With PBEsol + Landauer transport, we obtain for Mg segregated at the fcc Ir Σ5 (310)[001] symmetric tilt GB (substitutional at Ir site, 1.07 solute atoms/nm²) (remark: the same calculation in r2SCAN missed its lab check on pure metals' clean boundaries; may not be converged) a specific resistance added to the clean boundary's of -0.028 fΩ m², a specific resistance of 0.756 fΩ m², a mean electron reflection probability of 60.9 % and a Landauer conductance per area of 0.8050 ×10¹⁵ S/m². With r2SCAN + Landauer transport, we obtain for Sn at the grain boundary of a Σ7 (321)[-111] symmetric tilt bicrystal of bcc Mo (substitutional at Mo site, 5.38 solute atoms/nm²) (remark: this method missed its lab check on pure metals' clean boundaries; the solute changed the boundary's structure; may not be converged) a specific resistance added to the clean boundary's of 0.346 fΩ m², a specific resistance of 1.11 fΩ m², a mean electron reflection probability of 57.0 % and a Landauer conductance per area of 0.5123 ×10¹⁵ S/m². Calculations on Co-for-Ni substitution at the (101) twin boundary of MnP-structure NiSi (0.99 at/nm² of solute) with PBEsol + Landauer transport (remark: the same calculation in r2SCAN missed its lab check on pure metals' clean boundaries; a lower structure may exist; the solute hardly binds there; the solute's site lies off the boundary plane; may not be converged) yield a specific resistance added to the clean boundary's of 0.14 fΩ m², a specific resistance of 1.75 fΩ m², a mean electron reflection probability of 52.5 % and a Landauer conductance per area of 0.3006 ×10¹⁵ S/m². With LAK + Landauer transport, we obtain for Si at the Σ11 (332)[1-10] symmetric tilt grain boundary in bcc W (substituting for W, 4.25 solute atoms per nm²) (remark: the same calculation in r2SCAN missed its lab check on pure metals' clean boundaries; may not be converged) a specific resistance added to the clean boundary's of -0.78 fΩ m², a specific resistance of 1.45 fΩ m², a mean electron reflection probability of 51.5 % and a Landauer conductance per area of 0.3555 ×10¹⁵ S/m². Calculations on Sn at the (21-31) twin boundary in hcp Ru (substituting for Ru, 1.07 solute atoms per nm²) with LAK + Landauer transport (remark: the same calculation in r2SCAN missed its lab check on pure metals' clean boundaries; may not be converged) yield a specific resistance added to the clean boundary's of 0.030 fΩ m², a specific resistance of 0.809 fΩ m², a mean electron reflection probability of 55.1 % and a Landauer conductance per area of 0.6818 ×10¹⁵ S/m². Calculations on Zn on the Ru site at the Σ3 (111)[1-10] symmetric tilt grain boundary of CsCl-type RuAl (3.24 at/nm² of solute) with LAK + Landauer transport (remark: the same calculation in r2SCAN missed its lab check on pure metals' clean boundaries; may not be converged) yield a specific resistance added to the clean boundary's of 0.71 fΩ m², a specific resistance of 2.24 fΩ m², a mean electron reflection probability of 75.7 % and a Landauer conductance per area of 0.3376 ×10¹⁵ S/m². With LAK + Landauer transport, we obtain for W on the Al site at the Σ3 (111)[1-10] symmetric tilt grain boundary of CsCl-type NiAl (1.76 at/nm² of solute) (remark: the same calculation in r2SCAN missed its lab check on pure metals' clean boundaries; may not be converged) a specific resistance added to the clean boundary's of 0.632 fΩ m², a specific resistance of 1.35 fΩ m², a mean electron reflection probability of 59.3 % and a Landauer conductance per area of 0.4391 ×10¹⁵ S/m². With r2SCAN + Landauer transport, we obtain for fluorite CoSi2 Σ3 (112)[1-10] symmetric tilt grain boundary with Mn replacing Co (2.89 at/nm² of solute) (remark: this method missed its lab check on pure metals' clean boundaries; the solute changed the boundary's structure; what a magnetic solute adds depends strongly on the functional; may not be converged) a specific resistance added to the clean boundary's of 0.43 fΩ m², a specific resistance of 2.14 fΩ m², a mean electron reflection probability of 63.5 % and a Landauer conductance per area of 0.2964 ×10¹⁵ S/m². With PBEsol + Landauer transport, we obtain for Cu substituting for Sc at the Σ3 (112)[1-10] symmetric tilt grain boundary in L12 Al3Sc (0.61 solute atoms per nm²) (remark: the same calculation in r2SCAN missed its lab check on pure metals' clean boundaries; may not be converged) a specific resistance added to the clean boundary's of 0.040 fΩ m², a specific resistance of 1.78 fΩ m², a mean electron reflection probability of 50.1 % and a Landauer conductance per area of 0.2816 ×10¹⁵ S/m². Calculations on H impurity at the Σ19 (331)/[1-10] symmetric tilt boundary of fcc Cu (interstitial solute, areal density 3.59 nm⁻²) with PBEsol + Landauer transport (remark: the same calculation in r2SCAN missed its lab check on pure metals' clean boundaries; may not be converged) yield a specific resistance added to the clean boundary's of 0.075 fΩ m², a specific resistance of 0.327 fΩ m², a mean electron reflection probability of 27.5 % and a Landauer conductance per area of 0.8402 ×10¹⁵ S/m². With PBEsol + Landauer transport, we obtain for Mg substituting for Si at the (131) twin boundary in C54 TiSi2 (1.37 solute atoms per nm², with a the shortest axis and c the longest) (remark: the same calculation in r2SCAN missed its lab check on pure metals' clean boundaries; may not be converged) a specific resistance added to the clean boundary's of -0.24 fΩ m², a specific resistance of 1.68 fΩ m², a mean electron reflection probability of 51.2 % and a Landauer conductance per area of 0.3041 ×10¹⁵ S/m². With r2SCAN + Landauer transport, we obtain for the O-doped Σ3 (112)[1-10] symmetric tilt grain boundary of fcc Al (interstitial solute, areal density 2.56 nm⁻²) (remark: this method missed its lab check on pure metals' clean boundaries; may not be converged) a specific resistance added to the clean boundary's of 0.141 fΩ m², a specific resistance of 0.480 fΩ m², a mean electron reflection probability of 40.4 % and a Landauer conductance per area of 0.8425 ×10¹⁵ S/m². With PBEsol + Landauer transport, we obtain for the fcc Rh Σ9 (114)[1-10] symmetrical tilt grain boundary containing Mn (substitutional at Rh site, 0.82 solute atoms/nm²) (remark: the same calculation in r2SCAN missed its lab check on pure metals' clean boundaries; what a magnetic solute adds depends strongly on the functional; may not be converged) a specific resistance added to the clean boundary's of 0.038 fΩ m², a specific resistance of 0.456 fΩ m², a mean electron reflection probability of 51.8 % and a Landauer conductance per area of 1.135 ×10¹⁵ S/m². With r2SCAN + Landauer transport, we obtain for Mg_Al at the (211) twin boundary in θ-CuAl2 (2.71 at/nm² of solute) (remark: this method missed its lab check on pure metals' clean boundaries; may include another fault beside the boundary; may not be converged) a specific resistance added to the clean boundary's of 0.121 fΩ m², a specific resistance of 1.03 fΩ m², a mean electron reflection probability of 49.6 % and a Landauer conductance per area of 0.4793 ×10¹⁵ S/m².